Simulation summary

| Formula | Space group | Case | Functional | Result |
|---|---|---|---|---|
| ZnIn2SnP4 | I-42m | - | r²SCAN | lattice thermal conductivity in its best direction at 300 K by the Boltzmann equation in r2SCAN 39.03 W/(m K) |
| Ge1 O8 Zr3 | P-43m | - | r²SCAN | lattice thermal conductivity in its best direction at 300 K by the Boltzmann equation in r2SCAN 7.63 W/(m K) |
| As2 P6 Sr5 | C2/m | temperature: 300 | r²SCAN+rVV10 | lattice thermal conductivity in its best direction at 300 K by the Boltzmann equation in r2SCAN 4.17 W/(m K); mean lattice thermal conductivity with one isotope of each element at 300 K by the Boltzmann equation in r2SCAN 3.70 W/(m K); share of the heat-carrying phonons' scattering that is by four-phonon collisions at 300 K by the Boltzmann equation in r2SCAN 7.2 %; free path beyond which half of the heat is carried at 300 K by the Boltzmann equation in r2SCAN 44.5 nm; lattice thermal conductivity along a at 300 K by the Boltzmann equation in r2SCAN 3.26 W/(m K); lattice thermal conductivity along b at 300 K by the Boltzmann equation in r2SCAN 3.71 W/(m K) |
| Ga2 S4 Sr1 | Cccm | - | r²SCAN | lattice thermal conductivity in its best direction at 300 K by the Boltzmann equation in r2SCAN 6.51 W/(m K) |
| ordered MgTe0.25Se0.5S0.25 | P-4m2 | - | r²SCAN | lattice thermal conductivity in its best direction at 300 K by the Boltzmann equation in r2SCAN 12.36 W/(m K); rise in the lattice thermal conductivity in r2SCAN at 300 K with one isotope of each element 5.9 % |
| B1 Ca3 O3 Sb1 | P6_3/mmc | - | r²SCAN | lattice thermal conductivity in its best direction at 300 K by the Boltzmann equation in r2SCAN 3.02 W/(m K) |
| ordered Mg0.4Cd0.2Zn0.4Se | I-4m2 | - | r²SCAN | lattice thermal conductivity in its best direction at 300 K by the Boltzmann equation in r2SCAN 8.47 W/(m K) |
| Cd1 Ga1 Sb1 Te1 | R3m | temperature: 300, grain: 50 | r²SCAN+rVV10 | lattice thermal conductivity in its best direction at 300 K by the Boltzmann equation in r2SCAN 7.45 W/(m K); mean lattice thermal conductivity with one isotope of each element at 300 K by the Boltzmann equation in r2SCAN 7.10 W/(m K); share of the heat-carrying phonons' scattering that is by four-phonon collisions at 300 K by the Boltzmann equation in r2SCAN 21.8 %; free path beyond which half of the heat is carried at 300 K by the Boltzmann equation in r2SCAN 52.3 nm; lattice thermal conductivity along a at 300 K by the Boltzmann equation in r2SCAN 7.45 W/(m K); lattice thermal conductivity along b at 300 K by the Boltzmann equation in r2SCAN 7.45 W/(m K) |